We ran r2SCAN+rVV10 on YTi3Sb4 (Fmmm) and found that its ρ is 6.93 g/cm³, its cohesion energy is 4.58 eV atom⁻¹ and its density of states at the Fermi level is 0.347 per eV per atom.